DFT results

[r2SCAN+rVV10] NH4PO2N2H4 in No. 14: Pugh's ratio B/G = 3.05, v_l = 4.90 km/s, transverse sound velocity = 2.34 km/s, v_m = 2.63 km/s, Debye temperature θ_D = 386 K, glass limit of κ_lat = 1.3 W/mK
[r2SCAN+rVV10] CdSbP in No. 5: Pugh's ratio B/G = 1.93, v_l = 3.54 km/s, transverse sound velocity = 1.96 km/s, v_m = 2.19 km/s, Debye temperature θ_D = 219 K, glass limit of κ_lat = 0.47 W/mK
[r²SCAN] Sn2PtRhSr in No. 129 (remark: metallic, and in good metals electrons carry most of the heat): Pugh's ratio B/G = 2.73, v_l = 4.02 km/s, transverse sound velocity = 2.00 km/s, v_m = 2.24 km/s, Debye temperature θ_D = 236 K, glass limit of κ_lat = 0.56 W/mK
[r²SCAN] Cr2ZnO7 in No. 4: Pugh's ratio B/G = 1.45, v_l = 3.13 km/s, transverse sound velocity = 1.88 km/s, v_m = 2.08 km/s, Debye temperature θ_D = 245 K, glass limit of κ_lat = 0.60 W/mK